{"formula": "tetragonal LiNaTe2Zn", "sg": "#119", "xc": "r2SCAN+rVV10", "mass per unit volume [g cm⁻³]": 4.45, "signed distance to the hull of all other phases (positive above) [meV per atom]": 72, "energy of cohesion [eV atom⁻¹]": 2.73}